Crystal	Symmetry	Case	Functional	Remark	Result
Pd7CuAu	Cm	-	PET-OMAD-S (machine-learned potential)	-	V/N 14 Å3/atom
Si7Ge2Sn5	P1	neutral Sn-site vacancy (site 1 of 5), 42-atom simulation cell	hybrid DFT (HSE06)	-	computed electronic gap between occupied and empty levels 0.000 eV
In2Ga2Se5Te	Cm	-	BEEF-vdW	doubtful: the gap is so narrow that the bands may be inverted	electron effective mass m* 0.10 m_e
Ru3GaAl2 (010)	Cmmm	12.6 Å thick layer	DFT (PBEsol)	-	E_vac − EF 4.8 eV
BaAu2GaAl (100)	P4/nmm	4.6 Å thick layer	hybrid DFT (HSE06)	-	N(E) within ~0.2 eV of EF 0.516 states/eV per atom
V2IrC	R3m	(11-20) surface, 7.1 Å film	hybrid DFT (HSE06)	-	E_vac − EF 4.1 eV
MgHfNiZn (110)	F-43m	6.7 Å thick layer	hybrid DFT (HSE06)	-	computed energy band gap 0.0 eV
V3P (110)	I-4	13.1 Å thick layer	hybrid DFT (HSE06)	-	computed energy band gap 0.0 eV
SrPt4Ga2	P42/mnm	(001) surface, 4.0 Å film	hybrid DFT (HSE06)	-	E_vac − EF 3.9 eV
Pb5SSe4 (110)	I4/m	13.6 Å thick layer	WC	-	ionization energy 4.7 eV
Ti2ZnAl3	-	(100) surface slab, about 8 Å thick, orientation given in the ordered crystal's axes, with tin in place of the outermost aluminum	hybrid DFT (HSE06)	-	E_vac − EF 4.5 eV
Cd2Zn5Te7	P1	Sb dopant on a Te site (site 7 of 7), 1/14 substitution	DFT (r2SCAN)	-	lattice constant a 4.374 Å; unit-cell parameter b 7.627 Å; c-axis lattice parameter 13.34 Å; average nearest-neighbor distance at the 4-coordinate dopant site 2.635 Å; relative change in volume per atom -0.276 %
Mg3MoO6	R-3	Ta dopant on a Mo site (site 1 of 2), 1/4 substitution	DFT (r2SCAN)	-	lattice constant a 8.619 Å; c-axis lattice parameter 10.22 Å; average nearest-neighbor distance at the 6-coordinate dopant site 1.976 Å; relative change in volume per atom 1.328 %
Hf4ZrCN4	I4mm	neutral C self-interstitial, 50-atom supercell, referenced to the pure elements	DFT (PBEsol)	doubtful	defect formation energy 4.4 eV
Mg6NiO8	Fm-3m	neutral Li interstitial, 60-atom cell	PBEsol+U	-	computed max. energy gap near EF 1.035 eV; computed electronic gap between occupied and empty levels 1.035 eV
SnGeBi4Se8	Cm	two-dimensional (2D) nanosheet, 1L	HSE06+D3(BJ)	-	computed energy band gap 0.3 eV
Ba2NiBiO6	Fm-3m	Ge dopant on a Ni site, 1/4 substitution	hybrid DFT (HSE06)	-	N(E) within ~0.4 eV of EF 0.130 states/eV per atom
Ca5Ir3O12	P-62m	Se dopant on an O site (4-fold site), 1/24 substitution	DFT-LDA	-	N(E) within ~0.4 eV of EF 0.575 states/eV per atom
Y4CoAg	C2/c	-	DFT (PBEsol)	without LO-TO splitting	highest optical phonon frequency at Γ 203 cm^-1
YAP (yttrium monoaluminate)	-	P dopant on an O site (4-fold site), with 4.17% phosphorus	DFT (PBEsol)	-	total spin magnetic moment of the cell 1 μB; largest local magnetic moment (spin contribution) 0.350 μB
Ga4AlP4As (100)	I-4m2	5.8 Å thick layer	DFT (r2SCAN)	-	EA 5.0 eV
Y3NbO7	C2221	-	DFT (PBEsol)	-	bulk modulus K 146 GPa
Mg5Sc4	I4/mmm	-	DFT-LDA	-	N(E) within ~0.4 eV of EF 0.971 states/eV per atom
Zr5NbC6	C2/m	(010) surface, 4.9 Å film	optPBE-vdW	doubtful: it includes the strain energy of another functional's geometry	E_surf 3.4 J/m2